Computed values

hybrid DFT (HSE06) predicts that orthorhombic MgSc2O4 (space group Cmce) has a calculated band gap of 5.2 eV.
hybrid DFT (HSE06) gives Zr2Ti2GeSi (space group P4mm) a calculated band gap of 0.0 eV.
DD-RSH-CAM predicts that trigonal ordered Cs1.5K0.5Mo0.5W0.5O4 (space group P3m1) has a calculated band gap of 8.9 eV.
hybrid DFT (HSE06) gives tetragonal Sr2Cr2OSe2F2 (space group I4/mmm) (under 12 GPa pressure) (remark: doubtful) a calculated band gap of 0.6 eV.
HLE17 gives rhombohedral CaAl2P2 (space group R-3m) a calculated band gap of 1.0 eV.
DD-PBE0 predicts that InAlO3 (space group R3m) has a calculated band gap of 4.6 eV.
hybrid DFT (HSE06) gives trigonal ordered ZnS0.25Te0.75 (space group P3m1) a calculated band gap of 1.4 eV.
OFR2 predicts that wurtzite CdS ([1-100] axis strained by -2.25%, remaining dimensions unchanged) has a calculated band gap of 1.3 eV. When unstrained CdS (P63mc) is measured, the band gap is 2.42 eV (bulk).
DFT (r2SCAN) gives orthorhombic ordered In0.75Al0.25As0.25P0.75 (space group Pmm2) a calculated band gap of 1.4 eV.
B3LYP predicts that trigonal BaLuO6I (space group P312) has a calculated band gap of 4.4 eV.
DFT (r2SCAN) predicts that GaAl2As2Sb (space group P3m1) has a calculated band gap of 0.3 eV.
evGW@r2SCAN predicts that SnSiO4 (space group P-421m) has a calculated band gap of 5.1 eV.